Computed values

At the G0W0 with spin-orbit coupling level, BaIn2Te4 [Cccm] shows a calculated VBM–CBM gap of 1.77 eV.

At the r²SCAN level, Pt₄AlGe₃ [Cm] shows a theoretical density of 12.70 g/cm3, a decomposition energy ΔE_d (compound minus competing phases) of 122 meV atom⁻¹, a crystal binding energy relative to isolated atoms of 5.25 eV atom⁻¹ and a density of states at the Fermi energy of 0.33 per eV per atom.

At the HSE level, Gd₃AlTa₁₂O₃₆ [Cm] shows a calculated SOC-corrected band gap of 4.94 eV.

According to r²SCAN, wurtzite-derived Mg₂SbN₃ has a formation energy from the elements of -0.53 eV atom⁻¹.